Computed values

transition-state theory with Eckart tunneling on CCSD(T)//ωB97X-D3(BJ) run on gas-phase reaction Al(CH₃)₂Cl + PH₃ → Al(CH₃)(PH₂)Cl + CH₄ (remark: the same calculation in ωB97M-V missed its lab check on rates) finished: log10 of the high-pressure-limit rate constant (cm³ molecule⁻¹ s⁻¹) at 100 °C = -28.1, log10 of the high-pressure-limit rate constant (cm³ molecule⁻¹ s⁻¹) at 200 °C = -25.1, log10 of the high-pressure-limit rate constant (cm³ molecule⁻¹ s⁻¹) at 300 °C = -23.0, log10 of the high-pressure-limit rate constant (cm³ molecule⁻¹ s⁻¹) at 400 °C = -21.5
transition-state theory with Eckart tunneling on ωB97M-V//ωB97X-D3(BJ) run on gas-phase reaction of NbI₅ with HN(CH₃)₂ to form Nb(N(CH₃)₂)I4 by proton transfer and HI elimination (remark: this method missed its lab check on rates; one step's saddle wasn't found in DFT) finished: log10 of the high-pressure-limit rate constant (cm³ molecule⁻¹ s⁻¹) at 100 °C = -16.5, log10 of the high-pressure-limit rate constant (cm³ molecule⁻¹ s⁻¹) at 200 °C = -16.1, log10 of the high-pressure-limit rate constant (cm³ molecule⁻¹ s⁻¹) at 300 °C = -15.8, log10 of the high-pressure-limit rate constant (cm³ molecule⁻¹ s⁻¹) at 400 °C = -15.6